Compound & Symmetry & Theory & Absorption of a small sphere in water (400 to 700 nm) [μm²/μm³] & Absorption of a small sphere in water (700 to 1350 nm) [μm²/μm³] \\
\hline
orthorhombic AgPdO$_{3}$ & Cmmm & r2SCAN meta-GGA & 14 & 4.4 \\
monoclinic Pt$_{2}$AgGe$_{4}$ & C2/m & r2SCAN meta-GGA & 16 & 4.0 \\
ZrTaCu2Ge4 & P4mm & r2SCAN meta-GGA & 11 & 3.2 \\
monoclinic Ag$_{7}$In$_{4}$Ga & C2/m & r2SCAN meta-GGA & 11 & 2.6 \\